DFT results

According to HSE06 (relaxed in HSE06), one added water molecule (whole or as two hydroxyls) in amorphous In-Ga oxide (In:Ga = 1:5) (remark: a learned potential made the glass; not checked against measurements, and a related check on crystals missed) has a site-to-site scatter (1σ) next to voids of the energy to dissociate the molecule into two OH groups of 0.26 eV.